Ge substituting for Si (next to 1 Si, 5 Ti and 3 Zr) in Zr2Ti3Si4 in P21/c (1 in 16) was studied in SevenNet-0 (machine-learned potential), where its ΔE_sub equals 0.25 eV.
Within optB88-vdW, Ba substituting for K (12-fold site) in K8Na3Tl13 in R-3m (1 in 8) (remark: doubtful: it includes the strain energy of another functional's geometry) is found to have a ΔE_sub of -0.51 eV.
Se on the Si site (site 2 of 2) in 4H-silicon carbide in P6_3mc, hexagonal (1 in 16) was studied in WC (remark: doubtful: it includes the strain energy of another functional's geometry), where its ΔE_sub equals 5.96 eV.
Al on the Si site in orthorhombic C1 Ge8 Si1 in Imm2, orthorhombic (1 in 5) was studied in r2SCAN, where its ΔE_sub equals 0.29 eV.
Within r2SCAN, Pb on the As site in hexagonal As1 C2 Sb1 Zr4 in P-6m2, hexagonal (1 in 4) is found to have a ΔE_sub of 2.50 eV.
Ge on the Ga site in tetragonal gallium(III) sulfide (Ga2S3) in I4_1md, tetragonal (1 in 16) was studied in r2SCAN, where its ΔE_sub equals 2.27 eV.
Cd substituting for In in InSnBr3 in R3c (1 in 6) was studied in MACE-MPA-0 (machine-learned potential), where its ΔE_sub equals 0.39 eV.
Se on the As site (site 2 of 6) in monoclinic As6 Ga3 In4 Sb1 in Cm, monoclinic (1 in 18) was studied in LDA (remark: doubtful: it includes the strain energy of another functional's geometry), where its ΔE_sub equals -0.05 eV.
Within SevenNet-l3i5 (machine-learned potential), Pt on the Mn site in orthorhombic Mn1 N3 Sr3 in Cmcm, orthorhombic (1 in 4) is found to have a ΔE_sub of 0.60 eV.
Within r2SCAN+rVV10, Rh on the W site in 2H-tungsten disulfide (1 in 8) (remark: doubtful: it includes the strain energy of another functional's geometry) is found to have a ΔE_sub of 3.96 eV.
Within MACE-MPA-0 (machine-learned potential), Cd on the Au site in monoclinic Au4 Yb1 in C2/m, monoclinic (1 in 24) is found to have a ΔE_sub of 0.01 eV.
Within PET-OMat-S (machine-learned potential), Fe on the Ru site in tetragonal Al2 Ru1 Sc3 in P4/mmm, tetragonal (1 in 4) is found to have a ΔE_sub of 1.09 eV.
Within r2SCAN+rVV10, Pb on the Sn site in rhombohedral Sb2 Sn1 Te4 in R-3m, rhombohedral (1 in 4) is found to have a ΔE_sub of -0.32 eV.
Ti on the Sc site in a sheet of Sc1 Se2 (1 in 12) was studied in r2SCAN, where its ΔE_sub equals 1.59 eV.
Bi on the Hf site in monoclinic Ag2 Cs1 Hf1 Rb1 Se4 in P2, monoclinic (1 in 4) was studied in HSE06 (remark: doubtful: it includes the strain energy of another functional's geometry), where its ΔE_sub equals 5.20 eV.
Within r2SCAN+D3(BJ), O on the Se site (3-fold site) in laitakarite (Bi4Se3) in R-3m, rhombohedral (1 in 12) is found to have a ΔE_sub of -0.47 eV.